DFT results

Crystal	Method	Remark	Rate per path of hopping along the step's foot (25 °C) [s⁻¹]	Rate per path of hopping along the step's foot (100 °C) [s⁻¹]	Rate per path of hopping along the step's foot (250 °C) [s⁻¹]	Rate per path of hopping along the step's foot (400 °C) [s⁻¹]
a single Sn adatom at an A step (with a square microfacet) of Ru(0001)	transition-state theory on r2SCAN+rVV10 with PBEsol's prefactor	this method missed its lab check on barriers; the slab's magnetism may be an artefact	3700	220000	2.4e+07	3.3e+08
isolated W adatom at the A-type step (square microfacet) of Cu(111)	transition-state theory on RPBE with r2SCAN+rVV10's prefactor	the same calculation in r2SCAN+rVV10 missed its lab check on barriers; the adatom is metastable, as it's lower once it enters or rearranges the surface	630000	1.3e+07	4.2e+08	2.8e+09
single Au adatom at a close-packed step of Nb(110)	transition-state theory on RPBE with PBEsol's prefactor	the same calculation in r2SCAN+rVV10 missed its lab check on barriers; the slab's magnetism may be an artefact	6.7e+06	8e+07	1.3e+09	6.3e+09
a single Al adatom at a close-packed step of W(110)	transition-state theory on RPBE with r2SCAN+rVV10's prefactor	the same calculation in r2SCAN+rVV10 missed its lab check on barriers	32000	1.4e+06	1.1e+08	1.2e+09